First-principles data

Within LDA on r²SCAN+rVV10 geometries, a free-standing (-111) film of 6 cation layers cut from monoclinic (P21/c) ZrO2 (with 2 H2O taken up on each face, doped with 1 La for Zr and 1 interstitial H per 44 Å² cell, dopants in the second cation layer) (remark: not checked against measurements; sensitive to the arrangement of H) is found to have a change on doping in the vacuum-level step (face near the dopants minus far face) of -0.24 eV.

an unsupported (101) nanosheet comprising 6 cationic layers of t-HfO₂ (P42/nmc) (indexed on a 3.6 × 3.6 × 5.2 Å cell, with 2 H2O taken up on each face, doped with 1 Si for Hf per 45 Å² cell, dopants in the middle layers) was studied in r²SCAN on r²SCAN+rVV10 geometries (remark: not checked against measurements; sensitive to the arrangement of H; its sign can depend on which middle layer the dopants took), where its change on doping in the vacuum-level step (face with the higher vacuum level before doping minus face with the lower vacuum level before doping) equals -0.16 eV.

Within PBEsol on r²SCAN+rVV10 geometries, a freestanding AlN thin film with (0001) orientation and 7 cation layers derived from the wurtzite structure (P63mc) (2×2 lateral cell, 3 adsorbed OH⁻ on the positive polar face and 3 H⁺ on the negative one, 1 La on Al sites per 33 Å² in the central layers of the film) (remark: not checked against measurements; sensitive to the arrangement of H; its sign can depend on which middle layer the dopants took) is found to have a change on doping in the vacuum-level step (polarization's positive face minus polarization's negative face) of -0.23 eV.

Within LDA on r²SCAN+rVV10 geometries, an unsupported (101) nanosheet comprising 6 cationic layers of t-ZrO₂ (P42/nmc) (indexed on a 3.6 × 3.6 × 5.2 Å cell, with 2 H2O taken up on each face, doped with 1 Al for Zr and 1 interstitial H per 45 Å² cell, dopants in the second cation layer) (remark: not checked against measurements; sensitive to the arrangement of H) is found to have a change on doping in the vacuum-level step (face near the dopants minus far face) of -0.12 eV.

a free-standing (-111) film of 6 cation layers cut from monoclinic (P21/c) Hf0.5Zr0.5O2 (Hf and Zr in alternate planes, with 2 H2O taken up on each face, doped with 1 Si for Hf per 44 Å² cell, dopants in the second cation layer at the face with the higher vacuum level before doping) was studied in LDA on r²SCAN+rVV10 geometries (remark: not checked against measurements; sensitive to the arrangement of H), where its change on doping in the vacuum-level step (face with the higher vacuum level before doping minus face with the lower vacuum level before doping) equals -0.64 eV.

a free-standing (101) film of 6 cation layers cut from tetragonal (P42/nmc) HfO2 (indexed on a 3.6 × 3.6 × 5.2 Å cell, with 2 H2O taken up on each face, doped with 2 La for Hf and 1 O vacancy per 45 Å² cell, dopants in the second cation layer at the face with the lower vacuum level before doping) was studied in LDA on r²SCAN+rVV10 geometries (remark: not checked against measurements; sensitive to the arrangement of H), where its change on doping in the vacuum-level step (face with the higher vacuum level before doping minus face with the lower vacuum level before doping) equals 0.20 eV.

Within PBEsol on r²SCAN+rVV10 geometries, an unsupported (101) nanosheet comprising 6 cationic layers of t-Hf₀.₅Zr₀.₅O₂ (P42/nmc) (indexed on a 3.6 × 3.6 × 5.2 Å cell, Hf and Zr in alternate planes, 1×2 cell, bare, doped with 2 La for Hf and 1 O vacancy per 90 Å² cell, dopants in the middle layers) (remark: not checked against measurements; the doped film is only metastable; its sign can depend on which middle layer the dopants took) is found to have a change on doping in the vacuum-level step (face with the higher vacuum level before doping minus face with the lower vacuum level before doping) of 0.00 eV.

a freestanding Hf₀.₅Zr₀.₅O₂ membrane with (111) faces and 6 cation layers, derived from the polar oIII polymorph (Pca2_1) (polar axis c, Hf and Zr in alternate planes, with 1 × (OH⁻ added on the positive face and H⁺ added on the negative face), doped with 2 N for O and 1 O vacancy per 45 Å² cell, dopants in the middle layers) was studied in LDA on r²SCAN+rVV10 geometries (remark: not checked against measurements; sensitive to the arrangement of H; its sign can depend on which middle layer the dopants took), where its change on doping in the vacuum-level step (polarization's positive face minus polarization's negative face) equals 0.11 eV.

a freestanding Hf₀.₅Zr₀.₅O₂ membrane with (111) faces and 6 cation layers, derived from the polar oIII polymorph (Pca2_1) (polar axis c, Hf and Zr in alternate planes, with 1 × (OH⁻ added on the positive face and H⁺ added on the negative face), doped with 2 Gd for Hf and 1 O vacancy per 45 Å² cell, dopants in the middle layers) was studied in r²SCAN+rVV10 (remark: not checked against measurements; the doped film is only metastable; sensitive to the arrangement of H; its sign can depend on which middle layer the dopants took), where its change on doping in the vacuum-level step (polarization's positive face minus polarization's negative face) equals 0.37 eV.

an unsupported (101) nanosheet comprising 6 cationic layers of t-Hf₀.₅Zr₀.₅O₂ (P42/nmc) (indexed on a 3.6 × 3.6 × 5.2 Å cell, Hf and Zr in alternate planes, 1×2 cell, bare, doped with 2 Y for Hf and 1 O vacancy per 90 Å² cell, dopants in the middle layers) was studied in r²SCAN+rVV10 (remark: not checked against measurements; its sign can depend on which middle layer the dopants took), where its change on doping in the vacuum-level step (face with the higher vacuum level before doping minus face with the lower vacuum level before doping) equals 0.06 eV.

Within r²SCAN on r²SCAN+rVV10 geometries, a freestanding ZnO thin film with (0001) orientation and 7 cation layers derived from the wurtzite structure (P63mc) (2 × 2, OH⁻ and H⁺ adsorbed on the positive and negative faces respectively, 2 of each per cell, 1 Mg for Zn per 36 Å² cell in the outermost cation layer on the negative side) (remark: not checked against measurements; sensitive to the arrangement of H) is found to have a change on doping in the vacuum-level step (polarization's positive face minus polarization's negative face) of 0.09 eV.

Within r²SCAN+rVV10, a free-standing (111) film of 6 cation layers cut from polar orthorhombic (Pca21) ZrO2 (polar axis c, with 1 × (OH⁻ added on the positive face and H⁺ added on the negative face), doped with 1 Ti for Zr per 46 Å² cell, dopants in the outermost cation layer at the polarization's positive face) (remark: not checked against measurements; sensitive to the arrangement of H) is found to have a change on doping in the vacuum-level step (polarization's positive face minus polarization's negative face) of 0.10 eV.

Within r²SCAN on r²SCAN+rVV10 geometries, a free-standing (001) film of 6 cation layers cut from monoclinic (P21/c) Hf0.5Zr0.5O2 (Hf and Zr in alternate planes, 2×1 cell, bare, doped with 2 Lu for Hf and 1 O vacancy per 53 Å² cell, dopants in the middle layers) (remark: not checked against measurements; its sign can depend on which middle layer the dopants took) is found to have a change on doping in the vacuum-level step (face with the higher vacuum level before doping minus face with the lower vacuum level before doping) of 0.16 eV.

a freestanding ZrO₂ membrane with (001) faces and 6 cation layers, derived from the polar oIII polymorph (Pca2_1) (c-axis polarization, 1×2 cell (53 Å²) containing 1 O vacancy and 2 In in place of Zr, the dopants in the outermost cation plane on the P− side, with 2 OH⁻ adsorbed on P+ and 2 H⁺ on P−) was studied in PBEsol on r²SCAN+rVV10 geometries (remark: not checked against measurements; sensitive to the arrangement of H), where its change on doping in the vacuum-level step (polarization's positive face minus polarization's negative face) equals -0.12 eV.

an unsupported (101) nanosheet comprising 6 cationic layers of t-HfO₂ (P42/nmc) (indexed on a 3.6 × 3.6 × 5.2 Å cell, with 2 H2O taken up on each face, doped with 1 Ti for Hf per 45 Å² cell, dopants in the middle layers) was studied in PBEsol on r²SCAN+rVV10 geometries (remark: not checked against measurements; sensitive to the arrangement of H; its sign can depend on which middle layer the dopants took), where its change on doping in the vacuum-level step (face with the higher vacuum level before doping minus face with the lower vacuum level before doping) equals -0.32 eV.

a free-standing (100) film of 6 cation layers cut from polar orthorhombic (Pca21) Hf0.5Zr0.5O2 (polar axis c, Hf and Zr in alternate planes, 1×2 cell, bare, doped with 2 Nd for Hf and 1 O vacancy per 51 Å² cell, dopants in the middle layers) was studied in r²SCAN on r²SCAN+rVV10 geometries (remark: not checked against measurements; the doped film is only metastable; its sign can depend on which middle layer the dopants took), where its change on doping in the vacuum-level step (face with the higher vacuum level before doping minus face with the lower vacuum level before doping) equals -0.53 eV.

Within PBEsol on r²SCAN+rVV10 geometries, a freestanding ZrO₂ membrane with (001) faces and 6 cation layers, derived from the polar oIII polymorph (Pca2_1) (polar axis ∥ c, per 1×2 cell of 53 Å²: 2 OH⁻ on the positive face, 2 H⁺ on the negative face, 2 Gd-for-Zr substitutions, 1 O vacancy, with Gd in the surface cation layer at the positive end of the polarization) (remark: not checked against measurements; includes a lasting rearrangement of the host; sensitive to the arrangement of H) is found to have a change on doping in the vacuum-level step (polarization's positive face minus polarization's negative face) of 0.07 eV.